rhombohedral antimony telluride (space group R-3m), Sb-site Pb
functional: DD-RSH-CAM
closest lead–tellurium distance, charge state -1: 3.14 Å
Δr(Pb) from the lattice site, q = -1: 0.07 Å